First-principles data

Q: What does r²SCAN+rVV10 give for C9H13NO10 (#2)?
A: The field gradient Vzz (N) is 1.86 ×10²¹ V/m², the field gradient's asymmetry (N) is 0.16, the quadrupole coupling size (N) is 0.921 MHz and the highest NQR line (N) is 0.728 MHz.

Task: estimate the r²SCAN result for V6Zn2C (#189).
Answer: field gradient Vzz (Zn) 5.38 ×10²¹ V/m², field gradient's asymmetry (Zn) 0.00, quadrupole coupling size (Zn) 15.9 MHz, highest NQR line (Zn) 4.77 MHz, field gradient Vzz (C) -0.45 ×10²¹ V/m² and field gradient's asymmetry (C) 0.00

Task: estimate the r²SCAN result for Cu3Ga (Pm-3m).
Answer: field gradient Vzz (Cu) -2.97 ×10²¹ V/m², field gradient's asymmetry (Cu) 0.00, quadrupole coupling size (Cu) 15.8 MHz, highest NQR line (Cu) 7.91 MHz and field gradient Vzz (Ga) 0.00 ×10²¹ V/m²

Task: estimate the r²SCAN+U+rVV10 result for Cr3SCl7 (#156).
Answer: field gradient Vzz (Cr) -0.63 ×10²¹ V/m², field gradient's asymmetry (Cr) 0.14, quadrupole coupling size (Cr) 2.30 MHz, highest NQR line (Cr) 1.15 MHz, field gradient Vzz (S) -3.95 ×10²¹ V/m² and field gradient's asymmetry (S) 0.00

Q: What does r²SCAN give for Sc2Pd5Cu (#55)?
A: The field gradient Vzz (Sc) is -0.27 ×10²¹ V/m², the field gradient's asymmetry (Sc) is 0.12, the quadrupole coupling size (Sc) is 1.44 MHz, the highest NQR line (Sc) is 0.309 MHz, the field gradient Vzz (Cu) is -3.24 ×10²¹ V/m² and the field gradient's asymmetry (Cu) is 0.49.

Q: What does r²SCAN give for LaNi2Pt (#166)?
A: The field gradient Vzz (Ni) is -2.53 ×10²¹ V/m², the field gradient's asymmetry (Ni) is 0.99, the quadrupole coupling size (Ni) is 9.90 MHz and the highest NQR line (Ni) is 5.70 MHz.

Task: estimate the r²SCAN+rVV10 result for AlS (#166).
Answer: field gradient Vzz (Al) -3.46 ×10²¹ V/m², field gradient's asymmetry (Al) 0.00, quadrupole coupling size (Al) 12.3 MHz, highest NQR line (Al) 3.68 MHz, field gradient Vzz (S) -4.68 ×10²¹ V/m² and field gradient's asymmetry (S) 0.00

Q: What does r²SCAN give for Sc2TiNi3 (#71)?
A: The field gradient Vzz (Sc) is 1.32 ×10²¹ V/m², the field gradient's asymmetry (Sc) is 0.61, the quadrupole coupling size (Sc) is 7.05 MHz, the highest NQR line (Sc) is 1.45 MHz, the field gradient Vzz (Ti) is -2.35 ×10²¹ V/m² and the field gradient's asymmetry (Ti) is 0.52.